| Crystal | Space group | Functional | Lowest optical phonon frequency at Γ (imaginary shown as negative) [cm^-1] |
|---|---|---|---|
| MgLuAlO4 | Imma | r²SCAN | 75.14 |